Calculated properties

r²SCAN gives Zr2Co2Ag (space group P4/mbm) an average volume per atom of 16.2 Å³/atom.
PBEsol gives HfPd2CoSi4 (space group Pm, monoclinic) an average DOS within approximately ±0.2 eV of the Fermi level of 0.363 states/eV per atom.
r²SCAN gives Sr2NiO4 (space group I4/mmm, tetragonal) (spins alternating (110) planes) (remark: doubtful: it includes the strain energy of another functional's geometry) a total energy minus that of the run with ferromagnetic starting moments of 37.26 meV per Ni atom.
HSE06 gives Mo4AuGeC2 (space group P-6m2, hexagonal) (-2.4% uniaxial strain along [11-20], other dimensions held) a calculated band gap of 0.00 eV.
PBEsol predicts that magnesium sulphide (space group P3m1, trigonal) has a calculated minimum direct band gap of 3.322 eV.
HSE06+D3 gives C4H10Se (space group P1, triclinic) (+1.5% biaxial strain in the (010) plane) an average volume per atom of 9.8 Å³/atom.
HSE06 gives In3As2Sb (space group Immm, orthorhombic) (remark: without LO-TO splitting) a highest optical phonon frequency at Γ of 165 1/cm.
LDA gives Ag3AsO3 (space group R3c) a hole effective mass (harmonic mean over directions) of 1.243 m0.